Computed values

Within r²SCAN+rVV10, half-Heusler TiNiSb is found to have a largest atom-resolved magnetic moment of 0.41 μB, a saturation magnetic polarisation J_s of 0.00 T, an abs(P(E_F)) of 0.00 % and an energetic preference for ferromagnetism over the lowest-lying alternative ordering of -7 meV per magnetic atom.

Within r2SCAN, Ba4Ca3 in I4/mmm is found to have a largest atom-resolved magnetic moment of 0.09 μB, a saturation magnetic polarisation J_s of 0.00 T and an abs(P(E_F)) of 0.00 %.

Within r²SCANh, Bi8ScIr7O32 in P1 (remark: the magnetic order is undecided) is found to have a largest atom-resolved magnetic moment of 0.81 μB and a saturation magnetic polarisation J_s of 0.04 T.

Na2CuF4 in P21/c was studied in HSE06 (remark: the magnetic order is undecided), where its largest atom-resolved magnetic moment equals 0.82 μB, its saturation magnetic polarisation J_s equals 0.13 T and its energetic preference for ferromagnetism over the lowest-lying alternative ordering equals 0.0 meV per magnetic atom.

SrGdBi in P4/nmm was studied in r²SCAN+rVV10 (remark: the magnetic order is undecided), where its largest atom-resolved magnetic moment equals 7.77 μB, its saturation magnetic polarisation J_s equals 0.98 T, its abs(P(E_F)) equals 11 % and its energetic preference for ferromagnetism over the lowest-lying alternative ordering equals 4 meV per magnetic atom.

ZnNiGe2O6 in C2/c was studied in r²SCAN+U, where its largest atom-resolved magnetic moment equals 1.71 μB, its saturation magnetic polarisation J_s equals 0.00 T and its energetic preference for ferromagnetism over the lowest-lying alternative ordering equals -2 meV per magnetic atom.

VPt5 in Cmmm was studied in OFR2, where its largest atom-resolved magnetic moment equals 0.98 μB, its saturation magnetic polarisation J_s equals 0.00 T and its abs(P(E_F)) equals 0.00 %.

V3MoO6 in Ia-3 was studied in r²SCAN+U (remark: the magnetic order is undecided), where its largest atom-resolved magnetic moment equals 1.72 μB, its saturation magnetic polarisation J_s equals 0.16 T and its energetic preference for ferromagnetism over the lowest-lying alternative ordering equals -15 meV per magnetic atom.